## ScIn3S6 [P21/m], (010) surface, 5.7 Å film
HSE06 results
computed electronic band gap: 2.06 eV

## (11-20)-oriented BaCeN2 surface [P63/mmc], 9.1 Å film
HSE06 results
computed electronic band gap: 0.98 eV

## (010)-oriented ordered Mg0.5Hg0.5Se surface [Cm], 8.6 Å film
r²SCAN results
computed electronic band gap: 1.83 eV

## ZrTa2NbN4 [P4mm], (110) surface, 8.8 Å film
r²SCAN+D3(BJ)-ATM+SOC results
density of states N(E) averaged over approximately EF ± 0.2 eV: 0.354 states/eV per atom

## barium aluminum sulfide (BaAl2S4) [I422], (100) surface, 7.7 Å film
r²SCAN+D4 results
VBM depth below vacuum: 6.52 eV

## AgCoCuNi [Pmm2], palladium incorporated on the silver sublattice, 1 in 8
GGA-PBEsol results
substitutional energy: -0.66 eV

## (010)-oriented CoRh2W surface [Ama2], 9.2 Å film
GGA-PBEsol results
remark: doubtful
maximum atom-resolved spin moment: 0.552 μ_B

## chromium diphosphide (CrP2), thin film exposing the (100) face, about 7 Å thick, with Mo for the outermost Cr
HSE06 results
density of states N(E) averaged over approximately EF ± 0.2 eV: 0.293 states/eV per atom

## CrFe3Ta4 [P4/mmm]
GGA-PBEsol results
density of states N(E) averaged over approximately EF ± 0.4 eV: 0.816 states/eV per atom
DOS spin polarization near EF: 41.42 %
maximum atom-resolved spin moment: 1.049 μ_B

## Cu2STe2Zr [P-1], neutral zirconium-on-copper antisite defect (next to 1 Cu, 2 S, 2 Te and 2 Zr), 24-atom cell, from the pure elements
LDA results
remark: doubtful: it includes the strain energy of another functional's geometry
formation enthalpy: -0.35 eV

## Bi4Al3GaO12 [P2]
DSH results
remark: doubtful: the k-points may have missed a band edge, or a crossing of bands
computed electronic band gap: 4.16 eV

## Pb4SSe2SnTe2 [Amm2]
MACE-MPA-0 (machine-learned potential) results
remark: doubtful: the cell and its end members may not have kept one structure
energy of mixing ΔE_mix (reference states: Pb4SnSe3Te2 and Pb4SnS3Te2, both in space group I4mm): 1.133 meV atom⁻¹

## NiO6Sr2Ta [I4/m], neutral tantalum-on-strontium antisite defect, 40-atom cell, from the pure elements
r²SCAN results
formation enthalpy: 0.17 eV

## ScW [P4/nmm]
r²SCAN+SOC results
density of states N(E) averaged over approximately EF ± 0.2 eV: 0.759 states/eV per atom
mean Fermi speed: 3.286 10⁵ m/s

## silicon monophosphide (SiP), two-dimensional crystal
GGA-PBEsol results
VBM depth below vacuum: 6.01 eV

## AuCu4Gd [F-43m], neutral gold vacancy, 24-atom cell
GGA-PBEsol results
density of states N(E) averaged over approximately EF ± 0.4 eV: 0.499 states/eV per atom
DOS spin polarization near EF: -8.43 %
total spin magnetic moment of the cell: 28.24 μ_B
maximum atom-resolved spin moment: 6.980 μ_B